With rev-vdW-DF2, we obtain for atomic H adsorbed on Mo(321) precovered with 9.0 Cl per nm² (1.11 nm² cell) a shortest bond from adsorbate H to surface Mo of 1.88 Å.